First-principles data

MnSeTe in P3m1, 2D sheet, 2-layer; r2SCAN+rVV10 (remark: doubtful); vacuum work function 4.83 eV
AuCo2Hf2 in P4/mbm, (100) surface, 3.5-Å-thick slab; DFT-PBEsol; vacuum work function 3.92 eV
MnNb5 in P4/mmm; MACE-MPA-0 (machine-learned potential); B0 181 GPa
YRhAu2 in I4/mmm; r2SCAN+SOC; near-Fermi-level density of states (DOS, window half-width ≈ 0.4 eV) 0.413 states/eV per atom